DFT results

- BiNbS2Se2, sheet, +1.5% biaxial strain in its plane: GGA-PBEsol (remark: doubtful) E_vac − E_VBM 5.62 eV
- MnBiSbSe4, sheet: WC E_vac − E_VBM 4.87 eV
- Cr2IBr5, sheet, +2% biaxial strain in its plane: GGA-PBE (remark: doubtful) E_vac − E_VBM 6.14 eV
- BiVTe3, sheet, on the lattice of BiSbTe3: LDA (remark: doubtful) E_vac − E_VBM 4.39 eV
- TiZr2S6, sheet, -1.2% uniaxial strain in its plane, at right angles to a shortest lattice vector: GGA-PBE E_vac − E_VBM 6.08 eV
- MoSeTe, sheet: AM05 (remark: doubtful) E_vac − E_VBM 5.58 eV
- ScBiSb2Te6, sheet, +1% biaxial strain in its plane: r²SCAN (remark: doubtful) E_vac − E_VBM 5.01 eV
- V2S3Se, sheet: r²SCAN (remark: doubtful) E_vac − E_VBM 5.94 eV
- W3Se5S, sheet: rSCAN (remark: doubtful) E_vac − E_VBM 5.31 eV
- SiP, sheet, +1% biaxial strain in its plane: GGA-PBEsol E_vac − E_VBM 5.83 eV
- WSe2, sheet: HSE06 E_vac − E_VBM 5.46 eV
- W2SeTe3, sheet, +3% uniaxial strain in its plane, at right angles to a shortest lattice vector: LDA (remark: doubtful) E_vac − E_VBM 4.95 eV
- GaS, sheet: HSE06@PBE E_vac − E_VBM 6.77 eV
- WMoS4, sheet: LAK E_vac − E_VBM 6.04 eV
- Mo2SSe3, sheet, +2% uniaxial strain along a shortest lattice vector: RPBE (remark: doubtful) E_vac − E_VBM 5.25 eV
- Mo3Se5S, sheet, +0.75% biaxial strain in its plane: r2SCAN+rVV10 (remark: doubtful) E_vac − E_VBM 5.79 eV